DFT results

When an O atom (bonded to 3 Ga at 1.85 to 1.98 Å) (the lower in coupling of 2 such) in amorphous Ga2O3 (defect-free, quenched sample 3) is calculated with LAK on r²SCAN geometries (remark: such values missed their lab check; a learned potential made the glass), the ¹⁷O quadrupole coupling constant (C_Q) is -3.32 MHz. When an O atom (bonded to 1 Ga and 2 Zn; 3.75 Å from the defect) at an O vacancy (charge +2; the missing O was bonded to 1 In, 1 Ga and 1 Zn; nearest metals In at 2.3 Å, Zn at 2.4 Å, Ga at 2.7 Å, Zn at 2.9 Å and Zn at 3.5 Å) in amorphous InGaZnO4 of low density (4.75 g/cm³) is calculated with r2SCAN (remark: such values missed their lab check; a learned potential made the glass; includes a lasting rearrangement of the glass), the ¹⁷O quadrupole coupling constant (C_Q) is 4.72 MHz and the η (EFG) is 0.69. We ran r2SCAN on an O atom (bonded to 3 In and 1 Ga; 3.50 Å from the defect) at an O vacancy (charge +2; the missing O was bonded to 2 In and 2 Zn; nearest metals Zn at 2.2 Å, Zn at 2.4 Å, In at 2.5 Å, In at 2.7 Å and Ga at 2.9 Å) in amorphous In-Ga-Zn-O (In:Ga:Zn = 2:1:1) (remark: such values missed their lab check; a learned potential made the glass; includes a lasting rearrangement of the glass) and found that its ¹⁷O quadrupole coupling constant (C_Q) is 2.27 MHz and its η (EFG) is 0.80. When an O atom (bonded to 1 Ga and 2 Zn; 1.70 Å from the defect) at interstitial H (charge +1; as a hydroxyl; nearest metals Ga at 2.4 Å, Zn at 2.5 Å, Zn at 2.5 Å, Zn at 2.6 Å and Zn at 2.8 Å) in amorphous Ga-Zn oxide (Ga:Zn = 1:2) is calculated with LAK on r²SCAN geometries (remark: such values missed their lab check; a learned potential made the glass; includes a lasting rearrangement of the glass), the ¹⁷O quadrupole coupling constant (C_Q) is 3.52 MHz. We ran r2SCAN on an O atom (bonded to 2 Ga and 1 Zn; 3.02 Å from the defect) at an O vacancy (charge 0; the missing O was bonded to 2 Ga and 1 Zn; nearest metals Ga at 1.6 Å, Ga at 1.7 Å, Zn at 1.8 Å, Ga at 3.7 Å and Zn at 3.9 Å) in amorphous In-Ga-Zn-O (In:Ga:Zn = 1:3:2) (remark: such values missed their lab check; a learned potential made the glass) and found that its ¹⁷O quadrupole coupling constant (C_Q) is 5.09 MHz and its η (EFG) is 0.50.